Calculated properties

According to HISS, interstitial O near the a-Al<sub>2</sub>O<sub>3</sub>/a-InGa<sub>3</sub>Zn<sub>2</sub>O<sub>8</sub> interface (2.4 Å into the amorphous Al2O3 from interface 1, bonded to 3 Al + 1 O at charge 0, bonded to 4 Al at charge -2) (remark: one site in one model; the same calculation in HSE06 missed its lab check) has a (0/-2) charge transition level above the VBM of amorphous InGa<sub>3</sub>Zn<sub>2</sub>O<sub>8</sub> of 2.96 eV.
At the r²SCAN+rVV10 level, the band of the symmetric C-H stretch of CH3 bonded to N (6 modes per cell) at the reacting site after the step O-H* + Hf(NMe2)4 → O-Hf(NMe2)3* + HNMe2 on Si0.5Ge0.5(100), with OH on each dimer's Si and H on its Ge, on alternate sides of the row (1.2 nm² cell) (remark: one random arrangement of the alloy; the product may have lower forms) shows a mean bond distance of the stretching bonds of 1.102 angstrom and a bond-parallel Cartesian force constant k<sub>∥</sub> between the two bonded atoms of 27.1 eV/Å².
According to r2SCAN, the complex formed by Ca substituting for Hf and S substituting for O (Ca<sub>Hf</sub>–S<sub>O</sub>) in m-hafnium dioxide (charge 0, on the O site with 3 Hf at 2.04 to 2.14 Å, atom: S with 1 O at 1.70 Å, 3 Hf at 2.51 to 2.69 Å and 1 Ca at 2.67 Å, part of the defect) has a ground-state Bader charge of S of -0.13 e.
According to r²SCAN with half a core hole, an O atom (neighbours Ga at 1.90 Å (which has 4 O), Zn at 2.00 Å (4 O), Zn at 2.08 Å (4 O), In at 2.45 Å (6 O), Zn at 2.50 Å (5 O)) in amorphous In-Ga-Zn oxide (In:Ga:Zn = 2:1:3) (defect-free, quenched sample 4, 1 eV broadening, energy scale calibrated to ZnO's measured peak) (remark: not checked against measurements; a learned potential made the glass) has an oxygen K-edge photoabsorption cross section at peak 1 of 2 of 1.53 Mb and a X-ray absorption cross-section σ at the 2nd of 2 O K-edge peaks of 1.16 Mb.
At the harmonic transition-state theory on optB88-vdW//rev-vdW-DF2 level, the reaction H2* → 2 H* on Si-terminated tetragonal WSi2(112) precovered with 9.6 N per nm² (1.24 nm² cell) (remark: the same calculation in rev-vdW-DF2 missed its lab check on clean surfaces' barriers; the layer has a lower arrangement that the search missed; the surface itself rearranges; counts from the reactant's rearranged layer; the top may be too high, as its layer is in a higher form than the reactant's; may include a further rebuilding of the surface) shows a log10 of the unblocked reaction probability per gas-surface encounter at 300 °C (no blocking by the layer) of -13.5.
According to r²SCAN+rVV10//rev-vdW-DF2, the reaction Ta((CH3)3CN)(N(CH3)2)(NH)* + H* → Ta((CH3)3CN)(NH)* + HN(CH3)2* on N-terminated ε-TaN(10-11) (remark: the same calculation in rev-vdW-DF2 missed its lab check; the saddle is only one stage's, and another may be higher; DFT didn't follow the whole path) has a barrier height from the separately adsorbed reactants of 2.60 eV.
At the HSE06 + one-dimensional multiphonon theory level, P substituting for Si (P<sub>Si</sub>) in tetragonal ZrSiO<sub>4</sub> (zirconium orthosilicate) [I4<sub>1</sub>/amd, tetragonal] (net spin 1 μB at charge 0 and 0 μB at charge -1, in a metastable form at charge 0) (remark: one charge is never the lowest (negative U); it has rearranged away from the named sites; one vibration describes it poorly; other routes probably dominate; such values missed their lab check badly, and real capture can be far faster) shows a direct MPE hole capture cross section at 300 K (initial charge -1) of 2.4e-23 cm², a direct MPE hole capture cross section at 150 K (initial charge -1) of 1.7e-23 cm², a direct MPE hole capture cross section at 450 K (initial charge -1) of 7.1e-23 cm², a C<sub>p</sub> (300 K, direct multiphonon capture, defect charge q = -1 before capture) of 1.4e-16 cm³/s and an apparent activation energy E<sub>σ</sub> for hole capture at charge -1, from the cross-section near 300 K of 0.05 eV.
At the r²SCAN ΔSCF on r²SCAN+rVV10 geometries level, a surface N atom (bonded to 3 Al, and to Hf of the adsorbate; level with the adsorbate-free surface's top heavy atom) beside intact adsorbed Hf(NEtMe)4 on bare AlN(10-10) (coverage 0.59 per nm²) (remark: its lab check passed, but had no case like this; partly dissociated, with a bond stretched by over 18%; at best metastable, as a reacted form is lower) shows a N 1s binding energy (referenced to the vacuum level of the adsorbate-free surface, calibrated to one measured line) of 400.84 eV, a N 1s binding energy shift relative to the substrate peak of -0.27 eV, a ΔBE_initial(N 1s) vs. substrate peak of -0.15 eV and a ΔBE_final(N 1s) vs. substrate peak of -0.12 eV.
According to r2SCAN, a Ga atom (bonded to 5 O; 3.88 Å from the defect) at interstitial H (charge -1; as a hydroxyl; nearest metals Zn at 2.4 Å, In at 2.6 Å, In at 2.7 Å, In at 3.0 Å and In at 3.3 Å) in amorphous In-Ga-Zn oxide (In:Ga:Zn = 4:1:1) (remark: such values missed their lab check; a learned potential made the glass; metals trap two of the electrons, and in HSE06 such forms are almost never as stable as charge +1; includes a lasting rearrangement of the glass; the sign means little, as η is near 1) has a ⁷¹Ga C_Q of 16.8 MHz and a quadrupolar asymmetry parameter η<sub>Q</sub> of 0.95.
According to HSE06, Zn on Ga's site next to a vacancy of N in wurtzite GaN [P63mc] (charge +1, spin 1/2, about Cs symmetry, nucleus: Ga with 4 N at 1.93 to 1.98 Å, 3.08 Å from the atom with the most spin, mean of 2 alike) (remark: this charge is never the stable one) has a ⁶⁹Ga quadrupole coupling constant of 11.1 MHz, an electric field gradient asymmetry parameter of 0.48, a spin density integrated over the atom's Voronoi cell of 0.004 electrons, a l = 0 projected spin population in the atom's PAW sphere of 0.002 electrons, an atomic p spin population ρ<sub>p</sub> (PAW sphere) of 0.002 electrons and an atomic d spin population ρ<sub>d</sub> (PAW sphere) of 0.001 electrons.
According to transition-state theory with Eckart tunneling on PBE0-D3(BJ)//ωB97X-D3(BJ), the reaction of GaF<sub>3</sub> with SiHCl<sub>3</sub> to form Ga(SiCl<sub>3</sub>)F<sub>2</sub> and HF in the gas phase (remark: not checked against measurements) has a log₁₀[k<sub>∞</sub>(100 °C)/(cm³ molec⁻¹ s⁻¹)] of -29.6, a log₁₀[k<sub>∞</sub>(200 °C)/(cm³ molec⁻¹ s⁻¹)] of -26.4, a log₁₀[k<sub>∞</sub>(300 °C)/(cm³ molec⁻¹ s⁻¹)] of -24.2 and a log₁₀[k<sub>∞</sub>(400 °C)/(cm³ molec⁻¹ s⁻¹)] of -22.7.
According to optB88-vdW//rev-vdW-DF2, the reaction AlH2(EtCp)* → AlH2* + (EtCp)* on Al/Ru-terminated RuAl(110) (remark: the same calculation in rev-vdW-DF2 missed its lab check; an adsorbate's ring lies on the surface, and has nearly left its metal; close to its periodic image, so may depend on the cell's size; the barrier may be too low, as DFT didn't follow the whole path) has an E<sub>a</sub> from the adsorbed reactant of 1.28 eV.
At the r²SCAN+rVV10 level, a shorted capacitor of wurtzite Al0.67Sc0.33N (0001) on Mo(110) and under W(110) (8 cation planes thick, ordered alloy with zigzag chains of the rarer cation, bcc Mo and bcc W strained to fit the film, abrupt single-domain model, polarized away from the top interface, planes counted from the interface that the polarization points away from) (remark: not checked against measurements) shows a layer-projected DOS at the Fermi energy, cation layer 7 of 0.012 per eV per cation and a layer-projected DOS at the Fermi energy, cation layer 8 of 0.053 per eV per cation.
According to r²SCAN ΔSCF on r²SCAN+rVV10 geometries, a Br atom (in Br3Si; bonded to Si, and to Zr of the surface) of reacted SiBr4 (split into Br3Si (on O and Zr) and Br (on Zr)) on clean monoclinic ZrO<sub>2</sub>(-111) slab (coverage 0.75 per nm²) (remark: its lab check passed, but had no case like this; other products may be lower) has a Br 3d5/2 binding energy (referenced to the vacuum level of the adsorbate-free surface, calibrated to one measured line) of 75.78 eV.
According to r²SCAN+rVV10 + harmonic transition-state theory on rescaled rev-vdW-DF2 geometries and vibrations, outward migration of oxygen at Ti(0001) (1.9 O atoms/nm², from its most stable site up to 2.15 Å deep to that on the surface) (remark: the same calculation in rev-vdW-DF2 missed its lab check; magnetic, but relaxed without spin) has a log10 k (k in s⁻¹) at 200 °C of 3.5, a log10 k (k in s⁻¹) at 300 °C of 5.2 and a log10 k (k in s⁻¹) at 400 °C of 6.4.
According to binary-encounter-Bethe (BEB) theory on G0W0 levels//ωB97X-D3(BJ), gaseous CH2FCH2 (name: 2-fluoroethyl radical) (remark: this method missed its lab check) has a maximum total electron ionization cross section σ<sub>max</sub> of 6.46 Å².